DFT results

- CdHfN2 (R-3m): r2SCAN magnetic moment 0.00 μ_B/atom
- Ag2PdCl4 (P4/mmm): r2SCAN (remark: without LO-TO splitting) highest phonon wavenumber at q = 0 (without LO–TO splitting) 336 cm-1
- B2 TaRu (Pm-3m, cubic): r2SCAN E_f -0.33 eV/atom
- calcium phosphorofluoridate (CaPO3F) (P6_3mc, hexagonal): r2SCAN calculated minimum direct band gap 5.41 eV
- Cs2TiN2 (Ibam, orthorhombic): r²SCAN+rVV10 volume per atom 24.3 A^3/atom
- CrRuP4 (P2/m, monoclinic): HSE06 calculated minimum direct band gap 1.15 eV
- dolomite-type SrSn(BO3)2: r²SCAN+rVV10 mass per unit volume 4.56 g/cm3, energy above the lowest-energy combination of other phases -11 meV atom⁻¹, energy of cohesion 6.19 eV/atom
- LiYSe2 (Cm): r²SCAN+rVV10 calculated Kane energy EP of the lowest direct interband transition 0.00 eV